Computed values

* bare Ru(0001), reaction 2 SiC4H11O3* → SiC4H12O3* + C4H9 + SiHO3* at a full inhibitor layer of butyltrihydroxysilane (bound by Si(nBu)(OH)3 → SiC4H11O3* + ½ H2; 5.1 per nm²), 1.57 nm² cell: transition-state theory on rev-vdW-DF2//r2SCAN+rVV10 (remark: r2SCAN+rVV10 missed its lab check on layers' densities and losses; with estimated vibrations) Arrhenius activation energy for the forward reaction (250 °C) 2.54 eV, lg(k$_{forward}$/s⁻¹) at 250 °C -10.7, log10 of the gross forward rate per site in s⁻¹ at 250 °C, not corrected for the reverse reaction -10.7
* Cu(100) with 0.5 ML Cl in fourfold hollows, c(2×2), reaction RuO4 → RuO3(Cl)* + O* (insertion of its Ru=O into the surface's bond to Cl, with what it took from the surface in brackets, in which further bonds part too), cell footprint 1.01 nm², gas pressure set to 10 Pa: transition-state theory on rev-vdW-DF2//r2SCAN+rVV10 (remark: this method missed its lab check on sticking probabilities; a higher saddle may lie on the way; the saddle may be that of another motion) Arrhenius E$_{a}$ of the reaction from the adsorbed state at 250 °C 1.29 eV, common logarithm of the forward reaction rate coefficient (per second, from the adsorbed state) at 250 °C -2.1, log10 of the gross forward rate per site in s⁻¹ at 250 °C, not corrected for the reverse reaction -11.1
* α-cristobalite SiO2(101) with 4.9 Cl per nm², reaction Cl* + Hf(MeCp)2Me(OMe) → OMe* + Hf(MeCp)2MeCl (Hf(MeCp)2Me(OMe) = methoxo(methyl)bis(methylcyclopentadienyl)hafnium), 1.63 nm² cell: HSE06-D3(BJ)//r2SCAN+rVV10 (remark: not checked against measurements) reaction energy from the separated reactants to the adsorbed products -1.30 eV, reaction energy between isolated reactants and isolated products -0.78 eV, by-product desorption energy 0.52 eV
* aminated m-HfO$_{2}$(001) with 3.8 bridging NH$_{2}$/nm² and 3.8 bridging OH/nm², reaction O-H* + MoO2Cl2 → O-MoO2Cl* + HCl at a full inhibitor layer of aniline (bound by aniline + NH2* → C6H6N* + NH3; 3.8 per nm²), less one molecule per cell,, surface cell area 1.06 nm²: rev-vdW-DF2//r2SCAN+rVV10 (remark: not checked against measurements; the slab has a lower form) reaction energy between isolated reactants and isolated products -0.45 eV